Calculated properties

Task: estimate the r2SCAN's bands fitted to HSE06's (with spin-orbit coupling) result for K2CuTaSe4 (space group Fddd).
Answer: band gap used in the calculation (HSE06 with spin-orbit coupling) 2.84 eV

Q: What does HSE06+D3 give for SiSeS (space group P2_1/c) (temperature: 300)?
A: The lattice thermal conductivity (LTC) along the highest-LTC direction, HSE06-BTE, 300 K is 6.30 W m⁻¹ K⁻¹, the average lattice thermal conductivity without isotope scattering at 300 K from the Boltzmann transport equation using HSE06 is 3.60 W m⁻¹ K⁻¹, the fractional four-phonon scattering rate Γ4/Γ_tot of heat-carrying phonons at 300 K from the HSE06 Boltzmann transport equation (BTE) is 13.0 %, the phonon MFP at 50% of cumulative κL at 300 K from the HSE06 Boltzmann transport equation is 22.1 nm, the BTE-calculated a-axis lattice thermal conductivity κL at T = 300 K at the HSE06 level is 1.43 W m⁻¹ K⁻¹ and the HSE06-BTE κl ∥ b at 300 K is 3.17 W m⁻¹ K⁻¹.

Task: estimate the r²SCAN result for the (213) surface of Ba2LaAgF8 (space group I4/mmm).
Answer: surface formation energy 0.5 J/m2

Q: What does Boltzmann equation in r2SCAN+rVV10 give for Cu2CdSiTe2Se2 (space group Fmm2)?
A: The wave-like tunneling fraction of the lattice thermal conductivity at 300 K from r2SCAN with van der Waals corrections is 3.27 %, the lattice thermal conductivity anisotropy ratio κ_max/κ_min at 300 K (BTE, r2SCAN) is 1.23, the minimum principal component of κph(300 K) from the BTE at the r²SCAN level is 2.79 W m⁻¹ K⁻¹, the r2SCAN+vdW average phonon linewidth-to-frequency ratio at 300 K is 2.8 % and the average κL at 300 K (BTE, r2SCAN) is 3.19 W m⁻¹ K⁻¹.

Task: estimate the r²SCAN result for Mg2SnGeP4 (space group I-4).
Answer: calculated density 3.22 g/cm^3, energy above the lowest-energy combination of other phases 7 meV per atom and atomization energy per atom 3.42 eV/atom

Task: estimate the r2SCAN, with independent particles result for FeCo4Al5 (space group P4/mmm).
Answer: film extinction coefficient at 193 nm 2.11 and index of refraction of the film at 193 nm 2.37

Q: What does HSE06 give for GdTb(PO4)2 (space group I-4m2) (remark: 4f moments left out; the magnetic order is undecided)?
A: The magnetic moment is 0.6 μ_B/atom.

Q: What does r²SCAN give for Sc4S3 (space group R-3m)?
A: The rigidity modulus is 51 GPa and the elastic modulus (E) is 129 GPa.

Task: estimate the r²SCAN result for PrRu2SiC (space group Cmcm).
Answer: rigidity modulus 82 GPa and elastic modulus (E) 215 GPa

Q: What does r²SCAN give for NaMg9Al3 (space group C2/m)?
A: The enthalpy of formation is 0.0 eV/atom.

Q: What does r2SCAN+rVV10 give for La3ZnO (space group Imma)?
A: The calculated density is 6.65 g/cm^3, the energy above the lowest-energy combination of other phases is 14 meV per atom, the atomization energy per atom is 4.81 eV/atom and the DOS at the Fermi level is 0.63 per eV per atom.

Task: estimate the HSE06 result for Ba3CeTe7 (space group Imm2).
Answer: calculated min. direct gap 0.85 eV

Q: What does r²SCAN give for V2MoRu (space group Fm-3m)?
A: The r.m.s. velocity on the Fermi surface is 4.64 10⁵ m/s, the ħω_p,a is 3.91 eV, the ħω_p,b is 3.91 eV and the plasma frequency ωp along c is 3.91 eV.

Q: What does r²SCAN give for a (11-1)-oriented surface of alpha-SrSiO3?
A: The surface formation energy is 0.8 J/m2.

Task: estimate the r²SCAN result for DyMoC2 (space group Pnma).
Answer: calculated density 9.05 g/cm^3, energy above the lowest-energy combination of other phases 21 meV per atom and DOS at the Fermi level 0.34 per eV per atom

Q: What does r2SCAN+rVV10 give for CaZn2N2 (space group P-3m1)?
A: The mean atomic volume is 12 Å³ per atom.